DFT results

At the r²SCAN level, rhombohedral Co3Pd2Ni2 (space group No. 160) (remark: doubtful: it includes the strain energy of another functional's geometry) shows a heat of formation of 0.07 eV atom⁻¹.
According to GGA-PBE, Lu2Ni3Si5 (space group Ibam) (+2% uniaxial strain along [010]) has a maximum first-shell Si–neighbour separation r_max of 2.581 angstrom and an avg. transverse strain ε_T of -0.656 %.
At the GGA-PBEsol level, FePdB (space group Ima2) shows a heat of formation of -0.11 eV atom⁻¹.
At the GGA-PBEsol level, tetragonal Ge2ZrHfO6 (space group No. 123) shows a heat of formation of -2.18 eV atom⁻¹.
According to PET-OMAD-S (machine-learned potential), orthorhombic InAlPSb (space group No. 25) has a heat of formation of -0.18 eV atom⁻¹.
According to PET-OMat-S (machine-learned potential), trigonal In3GaAl2N6 (space group No. 156) has an elastic stiffness coefficient c44 of 64.31 GPa.
At the MACE-MPA-0 (machine-learned potential) level, tetragonal CoRuAl2 (space group No. 123) (uniaxial ε_[001] = +3%, ε_⊥ = 0) shows a lowest zone-center optical phonon frequency (negative if imaginary) of 153.2 cm^-1.
At the PBEsol+U level, monoclinic AgCrO2 (space group No. 10) shows a magnetic moment per atom of 0.00 μB per atom.
According to GGA-PBE, orthorhombic TiWAl4 (space group No. 38) has a heat of formation of -0.23 eV atom⁻¹.
At the SCAN level, a sheet of Bi2SeTe2 (remark: doubtful) shows an ionization potential (IP) of 6.07 eV.
At the GGA-PBE level, a sheet of HfNbSe2Te2 (remark: doubtful) shows a work function Φ of 4.50 eV.
According to GGA-PBE, rhombohedral GaAlO3 (space group No. 161) has a cell parameter a of 4.934 angstrom, a c lattice constant of 13.34 angstrom, a volumetric mass density of 5.128 g/cm^3 and a nearest-neighbor distance averaged over all atoms of 1.900 angstrom.